metal-insulator-metal stack (amorphous HfO2, TiN(001) electrodes), Ti atom (bonded to 1 O at 2.01 Å and 5 N at 2.05 to 2.14 Å; bonded to the added O; in the electrode's outer plane) at interstitial O (1.9 Å into the amorphous HfO2 from the electrode's outer plane) in a stack; r2SCAN ΔSCF (remark: atoms' shifts narrowly missed their lab check; one small model of the interface; the stack has a lower, rebuilt form; includes a wider rearrangement of the stack; atoms move off their sites); core-level Ti 2p binding-energy shift (relative to the same atom without the defect): 0.13 eV
tetragonal SrTiO3, substitutional gold impurity at the titanium site, charge -3, atom: Ti with 6 O at 1.75 to 2.10 Å, 4.6 Å from the defect; HSE06 ΔSCF on r2SCAN geometries (remark: such values missed their lab check, which had only other elements); core-level Ti 2p binding-energy shift (relative to the perfect crystal): -0.63 eV